Formula  Space group  Case  Method  Remark  Result  experimental value
Co3Ni2Si10  Immm, orthorhombic  -1.2% [100] uniaxial strain  DFT (PBE)  -  longest Ni–neighbour distance in the first coordination sphere 2.378 angstrom; average Poisson strain 0.357 %  -
vysotskite (PdS)  P42/m  at 12 GPa  HSE03  -  theoretical lowest direct bandgap 0.947 eV  PdS (P42/m): band gap = 1.6 eV (approximate, n-type)
Sn2PbSi5  Pm  -  DFT (PBE)  -  smallest first-neighbour distance of lead 2.660 angstrom; longest Pb–neighbour distance in the first coordination sphere 2.887 angstrom  -
CdZn3O4  Cm, monoclinic  ε_biax = +3.6% in the (001) plane  DFT (PBEsol)  -  ΔE vs. the undeformed cell 12.79 meV/atom; mean biaxial stress (tension positive) 4.760 GPa  -
Bi4O3S3  P2/m, monoclinic  using the Y4O3S3 cell parameters  HSE06 hybrid DFT  doubtful: a control may not isolate what it is meant to, or may not be quite as described  theoretical band-gap energy 0.83 eV  -
LiNbO2  P3m1, trigonal  -  DFT (PBE)  -  calculated density 5.360 g/cm³; ⟨dNN⟩ 2.075 angstrom; a-axis length 2.918 angstrom; lattice constant c 22.16 angstrom  -
YbMg2SbBi  P3m1, trigonal  -2.25% [0001] uniaxial strain  SevenNet-l3i5 (machine-learned potential)  -  atomic volume 29.4 Å^3/atom  -
InGaSe2  -  2D sheet, -1.5% in-plane biaxial strain  DFT (PBEsol)  -  electron band mass 0.16 m₀  -
KNaH2Se2  Pm, monoclinic  -  DFT (PBE)  -  electron band mass 0.32 m₀  -
CuCo7  P4/mmm, tetragonal  -  DFT (PBEsol)  -  DOS within ~0.2 eV of EF 1.126 states/eV per atom; spin polarization near the Fermi level -73.90 %; maximum site-projected spin moment 1.647 μB  -
TiWO5  Pmn2_1, orthorhombic  -  DFT (PBE)  -  a-axis length 3.802 angstrom; b-axis length 3.939 angstrom; lattice constant c 12.66 angstrom; calculated density 5.462 g/cm³; ⟨dNN⟩ 1.807 angstrom  -
HfTaTi2Si4  Pmmm, orthorhombic  -  rev-vdW-DF2  -  DOS within ~0.2 eV of EF 0.571 states/eV per atom  -